r2SCAN gives PbW2O7 (I4/mmm) an E_form of -2.03 eV/atom. r2SCAN gives monoclinic TaMoO₄ (C2/m) an E_form of -2.53 eV/atom. r²SCAN+U+rVV10 gives monoclinic molybdenum dichloride (C2/m) an E_form of -1.02 eV/atom. Experiment gives MoCl2 (Cmce) a formation enthalpy of -0.997 eV/atom (298 K). r²SCAN+rVV10 gives monoclinic Pb₂ZnMoO₆ (Cm) an E_form of -1.74 eV/atom. r2SCAN gives hexagonal YPt₃B (P6̄m2) an E_form of -0.87 eV/atom. r2SCAN gives trigonal VMo₂N₃ (P3m1) an E_form of -0.78 eV/atom. r²SCAN+U predicts that monoclinic FeCrO₂(OH)₂ (Pm) has an E_form of -1.70 eV/atom. r2SCAN predicts that hexagonal NbTl₇Se₂ (P6̄m2) has an E_form of -0.32 eV/atom. r2SCAN gives hexagonal ThGaAl (P6̄m2) an E_form of -0.65 eV/atom. r²SCAN+rVV10 gives tetragonal zinc thioindate (I4̄2m) an E_form of -0.65 eV/atom. PBE predicts that cubic Fe₃As (Pm3̄m) has an E_form of 0.01 eV/atom. r²SCAN+rVV10 gives trigonal YCrBr (P3̄m1) an E_form of -0.86 eV/atom. r²SCAN+rVV10 gives Cs4FeS2I2 (Immm) an E_form of -1.39 eV/atom. r2SCAN gives cubic Sc₃TiNi₂ (Fd3̄m) an E_form of -0.36 eV/atom. r2SCAN predicts that cubic La₄Pd₅Bi₄ (P4̄3m) has an E_form of -0.98 eV/atom. r2SCAN gives PdAg2Bi3 (P63/mcm) an E_form of -0.04 eV/atom.